{"compound": "amorphous InGaZnO4", "system": "Ga atom (bonded to 4 O; 3.44 Å from the defect) at an O vacancy holding two H (charge +2; as one H on metal and a hydroxyl; the missing O was bonded to 1 In, 1 Ga and 1 Zn; nearest metals Ga at 1.8 Å, In at 2.4 Å, Zn at 2.5 Å, Zn at 3.0 Å and Ga at 3.6 Å)", "method": "r²SCAN", "remark": "not checked against measurements; a learned potential made the glass; without the cell's charged background, about 0.2 eV higher per unit of positive charge; with the core hole its sign may differ", "initial-state chemical shift of the Ga 1s binding energy from its mean in the defect-free film [eV]": 0.03, "initial-state chemical shift of the Ga 1s XPS binding energy from the same atom's defect-free value [eV]": 0.16}